DFT results

r2SCAN+rVV10 gives the (101) surface of C8H8DyNO9 (space group P-1) (ending in O over O and H) a surface energy per unit area of 0.62 J m⁻². r2SCAN+rVV10 predicts that the (100) surface plane of Cd3Mg2TeS4 (space group I-4m2) (outermost layer Cd3Mg2TeS4, subsurface Cd3Mg2TeS4) has a surface energy per unit area of 0.56 J m⁻². DFT (r2SCAN) predicts that the (100) surface plane of Ti3Te (space group I-4) (outermost layer Ti, subsurface Te) has a surface energy per unit area of 1.49 J m⁻². DFT (r2SCAN) predicts that the (110) surface of ZnInCrS4 (space group Imma) (ending in half a plane of Zn over S) has a surface energy per unit area of 0.57 J m⁻². DFT (r2SCAN) gives the (001) surface plane of Ga2Rh2Sr (space group Fddd) (outermost layer Rh, subsurface SrGa2) a surface energy per unit area of 1.67 J m⁻². DFT (r2SCAN) gives the (01-12) surface plane of ordered Hg0.5Cd0.5O (space group R-3m) (outermost layer O, subsurface HgCd) a surface energy per unit area of 0.42 J m⁻². DFT (r2SCAN) gives the (101) surface plane of chalcopyrite MgGeAs2 (outermost layer a half layer of As, subsurface Mg) a surface energy per unit area of 0.80 J m⁻². DFT (r2SCAN) gives the (001) surface plane of Magnéli phase W10O29 (outermost layer WO, subsurface O) a surface energy per unit area of 1.40 J m⁻².